Simulation summary

With DFT-HSE06, we obtain for Hf4CO in I41md a near-Fermi-level density of states (DOS, window half-width ≈ 0.4 eV) of 0.311 states/eV per atom and an energy relative to the Cmmm phase of -4.51 meV/atom.
With DFT-HSE06, we obtain for LaRuRhPt3 in Imma a near-Fermi-level density of states (DOS, window half-width ≈ 0.4 eV) of 0.540 states/eV per atom.